First-principles data

Formula; Symmetry; Case; Functional; Remark; Result
Mg2Au4Sn; No. 12; neutral vacancy on the gold sublattice (next to 8 Au and 6 Mg), cell size N_atoms = 42; DFT-PBEsol; -; density of states within about 0.4 eV of the Fermi level 0.299 states/eV per atom
Ta4VNi; Amm2; -; DFT (LDA); -; density of states within about 0.4 eV of the Fermi level 1.104 states/eV per atom
Zr3PdNi3As4; Pm; neutral Pd-on-Ni antisite (11-fold site), 33-atom cell; DFT-PBEsol; -; density of states within about 0.4 eV of the Fermi level 0.383 states/eV per atom
La5Ta2O12; No. 12; -; BEEF-vdW; -; density of states within about 0.4 eV of the Fermi level 0.100 states/eV per atom
Ge3Sn5; I-42m; -; DFT (LDA); -; density of states within about 0.4 eV of the Fermi level 0.095 states/eV per atom
Pt2S2SeTe; No. 8; -; rVV10; doubtful: the average over energy may be far from the value at the Fermi level itself, and can even change the other way; density of states within about 0.4 eV of the Fermi level 0.271 states/eV per atom
SrMnNiAs2; No. 119; iron replacing manganese, 1/5 substitution; DFT-PBEsol; -; "density of states within about 0.4 eV of the Fermi level 0.739 states/eV per atom; spin polarisation near the Fermi level 6.71 %; net spin moment of the cell 12.89 μB; largest spin moment on one atom 2.708 μB"
CaAg2Zn2; No. 139; -; DFT (LDA); -; density of states within about 0.4 eV of the Fermi level 0.435 states/eV per atom